Computed values

formula, case, theory, remark, length of its H-O bond to the surface (before the kick) [Å], Bader charge of the kicked H (before the kick) [e], mean Bader charge of the O bonded to it (before the kick) [e]
amorphous SiO₂ functionalized with 2.1 trimethylsilyloxy and 2.1 OH groups per nm², "recoil ejection of H from the surface, H bonded to 1 surface O atom and 3.80 Å lower than the highest atom, initial velocity along the outward normal, 1.45 nm² supercell, T = 0 K", r²SCAN, a learned potential made the glass, 0.97, 0.72, -1.54